- C8H9CoNO6 (P-1, #2): r2SCAN+rVV10 shifted to the HSE06 gap refractive index n (λ → ∞) 1.72, high-frequency dielectric constant ε∞ 2.95, n at 589 nm 1.75, birefringence in the long-wavelength limit 0.309, Δn at 589 nm 0.341, Abbe number 29